DFT results

r2SCAN predicts that N on O's site in amorphous In-Ga-Zn oxide (In:Ga:Zn = 2:3:1) (remark: a learned potential made the glass; not checked against measurements, and a related check on crystals missed; a single hole may be bound too weakly) has a standard deviation of the effective electron-electron correlation energy U across sites of 0.64 eV.